Computed values

PBEsol gives VNiCu [No. 44] (+1.5% uniaxial strain along [001]) a volume of 11 Å³/atom.